Computed values

According to r²SCAN+U, monoclinic BaNi3FeO8 (C2/m, No. 12) (600 K) has a frequency below which phonons contribute 50% of κL in 100 nm grains of 147 cm-1 and a frequency below which phonons contribute 90% of κL in 100 nm grains of 288 cm-1.
At the PBEsol+U level, orthorhombic EuHgSnS4 (Ama2, No. 40) shows a highest polar LO phonon frequency of 381 cm-1.
At the PBEsol + spin-orbit coupling level, beta-tantalum heminitride shows a critical temperature Tc (Coulomb pseudopotential μ* = 0.10) of 0.61 K and a critical temperature Tc (Coulomb pseudopotential μ* = 0.16) of 0.00 K.
At the r²SCAN level, D019 Fe3Sn (P63/mmc, No. 194) shows a Fe-projected ⟨ωph⟩ of 178 cm-1 and a Sn-projected ⟨ωph⟩ of 140 cm-1.
At the r²SCAN+U level, monoclinic VB2O4 (C2/c, No. 15) shows a distance between the nearest boron and oxygen atoms of 1.44 Å and a distance between the nearest vanadium and oxygen atoms of 2.13 Å.
According to r²SCAN+rVV10, K2PdAs2 (Cmcm) has a one-dimensional r.m.s. amplitude of vibration of potassium atoms at 0 K of 0.067 Å, a one-dimensional r.m.s. amplitude of vibration of palladium atoms at 0 K of 0.045 Å and a one-dimensional r.m.s. amplitude of vibration of arsenic atoms at 0 K of 0.049 Å.
At the r²SCAN level, monoclinic Ca2HfTiO6 (P21/c, No. 14) shows a high-frequency dielectric constant of 4.76, an ε_ionic of 45.0, a n of 2.18, a birefringence δ of 0.017, a normal-incidence reflectivity from ε∞ of 0.138 and an electronic dipole polarizability of 15.8 Å³ per formula unit.
According to r²SCAN, CaGeS2 (Pmc21) (at 300 K) has a 50% thermal conductivity accumulation frequency of 68 cm-1 and a 90% thermal conductivity accumulation frequency of 205 cm-1.
At the r²SCAN level, β-NaFeO2-type magnesium silicon nitride shows a temperature coefficient of the band gap at room temperature of -0.59 meV/K, a band gap ZPR of -508 meV, a band-gap renormalisation ΔEg at room temperature of -589 meV, an Eg(300 K) − Eg(0 K) of -81 meV and an average electronic dielectric constant of 4.10.
At the r²SCAN + spin-orbit coupling level, holes in MgBeSi2P4 (I-4) shows an absolute Seebeck coefficient S(T = 900 K) at doping level N = 1e+18 cm⁻³ of 768 μV K⁻¹, an absolute Seebeck coefficient S(T = 900 K) at doping level N = 1e+19 cm⁻³ of 570 μV K⁻¹, an absolute Seebeck coefficient S(T = 900 K) at doping level N = 1e+20 cm⁻³ of 373 μV K⁻¹ and an absolute Seebeck coefficient S(T = 900 K) at doping level N = 1e+21 cm⁻³ of 187 μV K⁻¹.
According to r²SCAN+rVV10, orthorhombic Ba2SrCaSb2O (Immm, No. 71) has a one-dimensional r.m.s. amplitude of vibration of barium atoms at 298 K of 0.106 Å, a one-dimensional r.m.s. amplitude of vibration of strontium atoms at 298 K of 0.093 Å, a one-dimensional r.m.s. amplitude of vibration of calcium atoms at 298 K of 0.105 Å, a one-dimensional r.m.s. amplitude of vibration of antimony atoms at 298 K of 0.096 Å and a one-dimensional r.m.s. amplitude of vibration of oxygen atoms at 298 K of 0.115 Å.
At the r²SCAN + spin-orbit coupling level, holes in monoclinic Cs2SnSe3 (C2/m, No. 12) shows an absolute Seebeck coefficient S(T = 600 K) at doping level N = 1e+18 cm⁻³ of 747 μV K⁻¹, an absolute Seebeck coefficient S(T = 600 K) at doping level N = 1e+19 cm⁻³ of 549 μV K⁻¹, an absolute Seebeck coefficient S(T = 600 K) at doping level N = 1e+20 cm⁻³ of 351 μV K⁻¹ and an absolute Seebeck coefficient S(T = 600 K) at doping level N = 1e+21 cm⁻³ of 154 μV K⁻¹.
In experiments on AlTi4N3 (P63/mmc), the resistivity is 200 μΩ cm (ceramic). At the r²SCAN level, AlTi4N3 (P63/mmc) shows an electrical resistivity along the a axis at room temperature of 46 μΩ cm and a ρ (I ∥ c) at room temperature of 44 μΩ cm.
According to r²SCAN, cubic ordered ZnSe0.875S0.125 (F-43m, No. 216) has an average linear thermal expansion coefficient at 1000 K of 8.7 10⁻⁶/K and an average linear thermal expansion coefficient at 1300 K of 8.7 10⁻⁶/K.
At the HSE level, monoclinic NiTi2O2(PO4)2 (P21/c, No. 14) shows a high-frequency dielectric constant of 3.62, a n of 1.90, a birefringence δ of 0.182, a normal-incidence reflectivity from ε∞ of 0.097 and an electronic dipole polarizability of 19.2 Å³ per formula unit.
According to r²SCAN, CaMg2SbN (P4/mmm) has a one-dimensional r.m.s. amplitude of vibration of calcium atoms at 298 K of 0.079 Å, a one-dimensional r.m.s. amplitude of vibration of magnesium atoms at 298 K of 0.108 Å, a one-dimensional r.m.s. amplitude of vibration of antimony atoms at 298 K of 0.090 Å and a one-dimensional r.m.s. amplitude of vibration of nitrogen atoms at 298 K of 0.079 Å.
At the HSE06 + spin-orbit coupling level, electron carriers in tetragonal La2Ti2O5S2 (I4/mmm, No. 139) shows an absolute Seebeck coefficient S(T = 600 K) at doping level N = 1e+18 cm⁻³ of -628 μV K⁻¹, an absolute Seebeck coefficient S(T = 600 K) at doping level N = 1e+19 cm⁻³ of -430 μV K⁻¹, an absolute Seebeck coefficient S(T = 600 K) at doping level N = 1e+20 cm⁻³ of -233 μV K⁻¹ and an absolute Seebeck coefficient S(T = 600 K) at doping level N = 1e+21 cm⁻³ of -57 μV K⁻¹.
At the HSE06 + spin-orbit coupling level, orthorhombic Bi3ScO7 (C2221, No. 20) shows a thermopower of the undoped material at room temperature assuming DOS-proportional scattering of -42 μV K⁻¹, a thermopower of the undoped material at 600 K assuming DOS-proportional scattering of -21 μV K⁻¹ and a thermopower of the undoped material at 900 K assuming DOS-proportional scattering of -27 μV K⁻¹.
According to r²SCAN + spin-orbit coupling, holes in monoclinic Cu2ZnGeTe2S2 (C2, No. 5) (remark: The undoped crystal's own electrons and holes change the coefficient by 10 μV/K or more up to 10¹⁹ per cm³ at 600 K and up to 10²⁰ at 900 K, and the second set's often at heavier doping and lower temperature too. Those values, of which some even have their sign reversed, hang on the gap, and on giving electrons and holes the same relaxation time. r2SCAN usually makes a gap too narrow. HSE06 gives these bands a gap of 0.93 eV) has an absolute Seebeck coefficient S(T = 600 K) at doping level N = 1e+18 cm⁻³ of -65 μV K⁻¹, an absolute Seebeck coefficient S(T = 600 K) at doping level N = 1e+19 cm⁻³ of 375 μV K⁻¹, an absolute Seebeck coefficient S(T = 600 K) at doping level N = 1e+20 cm⁻³ of 256 μV K⁻¹ and an absolute Seebeck coefficient S(T = 600 K) at doping level N = 1e+21 cm⁻³ of 121 μV K⁻¹.
In experiments on CoPdO2 (R-3m), the bulk modulus is 224 GPa (delafossite, 3rd-order Birch-Murnaghan fit, high-pressure XRD). According to r²SCAN+U, delafossite CoPdO2 (R-3m) has a pressure coefficient of the highest-frequency mode of 4.3 cm-1/GPa, a γi of the highest-frequency mode of 1.30, a minimum mode Grüneisen parameter γ_min (ω ≥ 50 cm-1) of 0.4 and a K of 220 GPa.
According to r²SCAN + spin-orbit coupling, trigonal ordered Cd0.5Zn0.5Se (P3m1, No. 156) has a carrier concentration n = p in the undoped material at 600 K of 1.9e+14 per cm³ and a carrier concentration n = p in the undoped material at 900 K of 1.7e+16 per cm³.
At the r²SCAN + spin-orbit coupling level, tetragonal ordered In0.5Ga0.5S (I4/mcm, No. 140) (remark: The undoped crystal's own electrons and holes change the coefficient by 10 μV/K or more up to 10²⁰ per cm³ at 300 K, up to 10²⁰ at 600 K and up to 10²⁰ at 900 K, and the second set's often at heavier doping and lower temperature too. Those values, of which some even have their sign reversed, hang on the overlap, and on giving electrons and holes the same relaxation time. r2SCAN can close a real gap. HSE06 gives these bands no gap) shows a conductivity-to-relaxation-time ratio (undoped, a direction, 300 K) of 4.7 ×10¹⁸ per Ω m s, a conductivity-to-relaxation-time ratio (undoped, a direction, 600 K) of 6.0 ×10¹⁸ per Ω m s, a conductivity-to-relaxation-time ratio (undoped, a direction, 900 K) of 7.7 ×10¹⁸ per Ω m s, a conductivity-to-relaxation-time ratio (undoped, c direction, 300 K) of 20 ×10¹⁸ per Ω m s, a conductivity-to-relaxation-time ratio (undoped, c direction, 600 K) of 27 ×10¹⁸ per Ω m s and a conductivity-to-relaxation-time ratio (undoped, c direction, 900 K) of 37 ×10¹⁸ per Ω m s.
At the HSE level, triclinic Ag2AlAsS4 (P1, No. 1) shows a high-frequency dielectric constant of 6.07, a n of 2.46, a birefringence δ of 0.134, a normal-incidence reflectivity from ε∞ of 0.179 and an electronic dipole polarizability of 27.2 Å³ per formula unit.
According to r²SCAN+rVV10, hexagonal ordered W0.5Mo0.5TeS (P-6m2, No. 187) has a mean W on-site force constant of 349 N/m, a mean Mo on-site force constant of 295 N/m, a mean Te on-site force constant of 182 N/m and a mean S on-site force constant of 194 N/m.